When palladium scandium selenide (Pd$_{2}$Sc$_{2}$Se$_{3}$) (R$\bar{3}$m) is calculated with DFT-r2SCAN, the shear modulus G is 30 GPa and the Young's modulus E is 82 GPa.

We ran r²SCAN+U on copper scandium oxide (Cu$_{3}$ScO$_{6}$) (Ia$\bar{3}$) and found that its shear modulus G is 28 GPa and its Young's modulus E is 70 GPa.

We ran DFT-r2SCAN on barium copper phosphide (BaCuP) (P6$_{3}$/mmc) and found that its shear modulus G is 40 GPa and its Young's modulus E is 100 GPa.

We ran r²SCAN+U on copper beryllium aluminum oxide (Cu$_{3}$Be$_{4}$Al$_{5}$O$_{16}$) (P$\bar{1}$) and found that its shear modulus G is 142 GPa and its Young's modulus E is 352 GPa.

When Zn4Ti3Ge3O16 (R32) is calculated with DFT-r2SCAN, the shear modulus G is 59 GPa and the Young's modulus E is 157 GPa.

We ran DFT-r2SCAN on Zr$_{5}$Ge$_{3}$Te (P2$_{1}$/c) and found that its shear modulus G is 65 GPa and its Young's modulus E is 166 GPa.

We ran DFT-r2SCAN on Ba2ZnO3 (C2/c) and found that its shear modulus G is 37 GPa and its Young's modulus E is 96 GPa.

When KLaHf2Te2O12 (P-3) is calculated with DFT-r2SCAN, the shear modulus G is 34 GPa and the Young's modulus E is 88 GPa.

When LiCa$_{6}$Co(SeO$_{3}$)$_{8}$ (I$\bar{4}$) is calculated with r²SCAN+U, the shear modulus G is 15 GPa and the Young's modulus E is 40 GPa.

We ran DFT-r2SCAN on aluminum protactinium tantalum nitride (AlPa$_{2}$TaN$_{6}$) (P2$_{1}$/c) and found that its shear modulus G is 120 GPa and its Young's modulus E is 309 GPa.

When the Fe-Co-Be compound FeCo$_{2}$Be (Fm$\bar{3}$m) is calculated with DFT-r2SCAN, the shear modulus G is 90 GPa and the Young's modulus E is 235 GPa.

We ran DFT-r2SCAN on KTl3Cr2V2Cl10F2 (P1) and found that its shear modulus G is 10 GPa and its Young's modulus E is 26 GPa.

When CuSc5S8 (F-43m) is calculated with DFT-r2SCAN, the shear modulus G is 28 GPa and the Young's modulus E is 75 GPa.

When BiIn3Te2 (I4/mmm) is calculated with r²SCAN+rVV10, the shear modulus G is 24 GPa and the Young's modulus E is 62 GPa.

When V2Re (I4/mmm) is calculated with DFT-r2SCAN, the shear modulus G is 128 GPa and the Young's modulus E is 330 GPa.

We ran DFT-r2SCAN on rubidium zirconium nitride (RbZr$_{2}$N$_{3}$) (P$\bar{3}$m1) and found that its shear modulus G is 80 GPa and its Young's modulus E is 200 GPa.